DFT results

## amorphous HfO2 on amorphous InGaZnO4, O atom (bonded to 2 Ga at 1.84 to 1.88 Å and 1 In at 2.07 Å; 4.5 Å from the defect's centre; 4.3 Å into the amorphous InGaZnO4 from the interface) at an O vacancy (charge +2; 6.5 Å into the amorphous InGaZnO4 from the interface) in a stack
r2SCAN ΔSCF on HSE06 geometries results
remark: atoms' shifts narrowly missed their lab check; one small model of the interface
O 1s chemical shift from the average binding energy in the bulk-like region of the amorphous InGaZnO4 in the absence of the defect: 0.54 eV

## wurtzite-type AlN with yttrium substituted on 33.3% of the cation sites, (0001) film at -1% biaxial strain, one quasi-random Al32Y16N48 cell
r2SCAN+rVV10 results
remark: not checked against measurements
lattice constant a: 3.312 Å
cell parameter c: 5.224 Å

## pristine monoclinic ZrO2(-111), C atom (bonded to 3 H and C) of intact adsorbed EtOH, coverage 0.75 per nm²
r2SCAN on r2SCAN+rVV10 geometries results
ground-state Bader charge of C: 0.03 e
QTAIM charge of C in the presence of the core hole, including the hole's charge: -1.09 e
increase in the adsorbate's Bader electron population with the core hole (an overestimate of the charge transfer): 0.10

## SiOCH, modeled as methylated amorphous SiO2 with 2.8 Si-CH3 and 1.4 OH per nm², tetrakis(ethylmethylamido)hafnium adsorbed, 1.45 nm² cell
optB88-vdW//r2SCAN+rVV10 results
remark: not checked against measurements; one patch of a glass that a learned potential made; the slab may have a lower form
adsorption energy for molecular (undissociated) adsorption, negative if favorable: -1.39 eV

## clean C54-TiSi2(001) slab, surface Ti atom (bonded to 8 Si, and to C of the adsorbate; level with the adsorbate-free surface's top heavy atom) beside intact adsorbed W(CO)6, coverage 0.64 per nm²
PBEsol ΔSCF on r2SCAN+rVV10 geometries results
remark: its lab check passed, but had no case like this; the thin slab distorts; the surface is metastable, as it has a lower form; its calibration, in a metal, may not carry over; at best metastable, as a reacted form is lower
Ti 2p3/2 BE (vs. EF, one-point calibration to experiment): 453.84 eV

## gaseous AuCl, name: gold monochloride
r2SCAN-D4//ωB97X-D3(BJ) results
remark: not checked against measurements
EA_v: 2.18 eV
adiabatic electron affinity Eea: 2.27 eV
vertical detachment energy (VDE) of the anion: 2.54 eV

## free-standing (111) slab of polar orthorhombic (Pca21) Hf0.5Zr0.5O2 with 5 cation layers, polar axis c, Hf and Zr in alternate planes, with 2 × (O replaced by NH) on each face per 45 Å² cell
r2SCAN+rVV10 results
remark: not checked against measurements
mean bond length ⟨d⟩ between NH and its 3 cation neighbours on the face with positive bound charge: 2.29 Å
mean net charge from Bader analysis of NH with 3 cation neighbours on the polarisation's positive face: -1.25 e
average bond length of 2-fold coordinated O at the positive polar surface: 2.02 Å
average q_Bader of O bound to 2 cations (P+ face): -1.29 e
average bond length of 3-fold coordinated O at the positive polar surface: 2.14 Å
average q_Bader of O bound to 3 cations (P+ face): -1.35 e

## pristine Ru(0001), reaction RuO4 → RuO3* + O* at a full inhibitor layer of (dimethylamino)trimethylsilane (bound by SiMe3(NMe2) → SiC5H14N* + ½ H2; 1.9 per nm²), less one molecule per cell,, 1.57 nm² cell
rev-vdW-DF2//r2SCAN+rVV10 results
remark: not checked against measurements; an unconfirmed saddle
transition-state energy referenced to the reactants at infinite separation: -4.89 eV
change in transition-state energy on inhibition, inhibited minus uninhibited, most favourable site on each surface: -0.35 eV

## orthorhombic Mo2C
rev-vdW-DF2 results
maximum phonon frequency without LO-TO splitting: 697 1/cm
zero-point energy: 0.063 eV/atom
S_vib at 298 K per mole of formula units: 64.5 J/(mol K)

## a-In–Ga–Zn–O with cation ratio In:Ga:Zn = 1:2:1, O atom (neighbours Ga at 2.00 Å (which has 5 O), Zn at 2.10 Å (5 O), In at 2.11 Å (5 O), In at 2.12 Å (5 O)), defect-free, quenched sample 2, 1 eV broadening, energy scale calibrated to ZnO's measured peak
r2SCAN with a full core hole results
remark: not checked against measurements; a learned potential made the glass
O K-edge absorption cross section at the 1st of 4 peaks: 0.77 Mb
X-ray absorption cross-section σ at the 2nd of 4 O K-edge peaks: 0.87 Mb
photoabsorption cross-section σ at the 3rd of 4 O K-edge peaks: 0.69 Mb
σ_abs at the 4th of 4 O K-edge maxima: 0.45 Mb

## gaseous AuMe3(PMe3)⁻, doublet, in loosely held pieces, anion of: trimethyl(trimethylphosphine)gold
ωB97X-D3(BJ) results
remark: the ion is at best metastable
smallest Au–C separation: 2.117 Å
Au–P interatomic distance: 4.443 Å

## gas-phase dissociative electron attachment e⁻ + YCl2(OEt) → YCl(OEt)⁻ + Cl
ωB97M-V//ωB97X-D3(BJ) results
remark: not checked against measurements
thermochemical reaction threshold ΔE(0 K): 4.25 eV

## conversion of adsorbed HCOOH and adsorbed iodine into adsorbed HCOO and adsorbed HI on Mo(111)
harmonic transition-state theory on RPBE//rev-vdW-DF2 results
log10 k_fwd (s⁻¹ per site, unit coverages) at 200 °C: -2.8
log10 k_fwd (s⁻¹ per site, unit coverages) at 300 °C: 0.0
log10 k_fwd (s⁻¹ per site, unit coverages) at 400 °C: 1.9
log₁₀(k_−1/s⁻¹), reverse step, per site with θ = 1 for each reacting adsorbate, T = 300 °C: 10.8

## Mo(CO)2 adsorbed on Si-terminated tetragonal MoSi2(112)
optB88-vdW//rev-vdW-DF2 results
remark: the same calculation in rev-vdW-DF2 missed its lab check
energy of formation from Mo(s), CH4(g), H2O(g) and H2(g): 2.10 eV

## single substitutional In impurity in the surface plane of Nb(110)
BEEF-vdW on rescaled rev-vdW-DF2 geometries results
remark: the same calculation in rev-vdW-DF2 missed its lab check on pure metals
energy change on replacing one niobium atom with indium drawn from gaseous InH3 less 3/2 H2, the removed atom going to solid niobium: -2.98 eV
segregation energy E_seg with respect to the same type of site at a depth of 4.6 Å (negative if this site is favoured): -0.92 eV

## amorphous In-Ga-Zn oxide (In:Ga:Zn = 2:1:2), hydroxyl's O at an O vacancy holding two H (charge +2)
HSE06 ΔSCF on r2SCAN geometries results
remark: a learned potential made the glass; without the cell's charged background, about 0.2 eV higher per unit of positive charge; some sites aren't minima in HSE06
ΔEB(O 1s) relative to the O average in the defect-free film (mean of 4 sites): 1.38 eV
minimum ΔEB(O 1s) over 4 sites, referenced to the mean for O in the defect-free film: 1.05 eV
ΔBE(O 1s) relative to the O mean in the defect-free film (max of 4 sites): 1.77 eV

## amorphous TiO2 with one added Al atom, charge +3, mean over cells
PBEsol on r2SCAN geometries results
remark: not checked against measurements; a learned potential made the glass
migration energy barrier to a distance of 10 Å, referenced to the lowest site: 2.17 eV

## bare W(110) versus amorphous Si3N4 with 4.3 NH2 and 4.3 NH per nm², initial uptake of MoCl5 after the inhibitor dichlorodimethylsilane (100 Pa; a layer with a one-molecule gap in each cell wherever it stays), precursor at 10 Pa
transition-state theory on r2SCAN+rVV10 (no better than guessing on published processes) results
remark: this method missed its lab check on sticking probabilities; first steps on ideal surfaces, not a film's selectivity; one patch of a glass that a learned potential made; the slab has a lower form; this approach missed its lab check on selectivity; uptake on Si3N4 may be too low; uptake on W(110) may be too high
log10 of the ratio of the uptake rate on W(110) to that on Si3N4 at 250 °C: 5.3
log10 of the ratio of the uptake rate on W(110) to that on Si3N4 at 400 °C: 5.5
log10 of the ratio of the uptake rate on W(110) to that on Si3N4 at 550 °C: 5.5

## CH2OH(a) → HCHO(a) + H(a) on the Rh(111) facet
rev-vdW-DF2 results
remark: not checked against measurements
ΔE of reaction with adsorbates at infinite separation: -0.22 eV

## Ba/Nb co-doped tetragonal ZrO2 (P42/nmc) with 3.12% Ba and 6.25% Nb on the cation sites, stress-free, one quasi-random Zr29Nb2BaO64 cell
hybrid DFT (HSE06) results
remark: not checked against measurements; the tetragonal cell is distorted, and is tetragonal only on average
pseudocubic lattice parameter, shortest axis: 5.098 Å
intermediate pseudo-cubic cell parameter: 5.108 Å
maximum pseudocubic lattice parameter: 5.246 Å

## interstitial O in the subsurface of Al/Ni-terminated NiAl(110), the most weakly bound atom of an adsorbed layer of 10.0 O atoms/nm² (7 per cell), with the others left on the surface, most stable site up to 2.15 Å deep
BEEF-vdW on rescaled rev-vdW-DF2 geometries results
remark: the same calculation in rev-vdW-DF2 missed its lab check on pure metals
energy relative to the O adatom: 0.86 eV

## hydrogenated silicon nitride glass (SiN:H, H atomic fraction 20%) represented by Si44N62H26, reaction Si-H + CH3OH → Si-OCH3 + H2 of one molecule with one Si-H bond, at one 1.48 Å bond picked as typical, with the attacked Si bonded to 1 H and 3 N, and the leaving H to 1 Si
r2SCAN on r2SCAN+rVV10 geometries results
remark: the same calculation in r2SCAN+rVV10 missed its lab check on reaction energies; the glass is a bond-switching model
reaction energy ΔE (from the isolated molecule and bare glass, byproduct released as gas, negative if favorable): -0.30 eV

## pristine W(110), tris(tert-butoxy)(hydroxy)silane adsorbed, 1.13 nm² cell
transition-state theory on rev-vdW-DF2//r2SCAN+rVV10 results
remark: this method missed its lab check on desorption; crowded by its periodic images; the adsorbed molecule has a nearly broken bond
activation energy of non-dissociative desorption at 250 °C (Arrhenius): 1.61 eV
base-10 logarithm of the rate constant for desorption of the intact molecule in s⁻¹ at 150 °C: 1.8
base-10 logarithm of the rate constant for desorption of the intact molecule in s⁻¹ at 250 °C: 5.5
base-10 logarithm of the rate constant for desorption of the intact molecule in s⁻¹ at 350 °C: 7.9
base-10 logarithm of the rate constant for desorption of the intact molecule in s⁻¹ at 450 °C: 9.7

## amorphous In-Ga oxide (In:Ga = 1:5), In atom (bonded to 5 O; 3.03 Å from the defect) at an O vacancy (charge +2; the missing O was bonded to 3 Ga; nearest metals Ga at 2.0 Å, Ga at 2.1 Å, Ga at 2.5 Å, In at 3.0 Å and Ga at 3.3 Å)
DFT (r2SCAN) results
remark: not checked against measurements; a learned potential made the glass; without the cell's charged background, about 0.2 eV higher per unit of positive charge; with the core hole its sign may differ
initial-state In 1s core-level binding energy shift relative to the In average in the defect-free film: 0.25 eV
In 1s BE shift (initial state only, same atom, defective minus pristine): -0.07 eV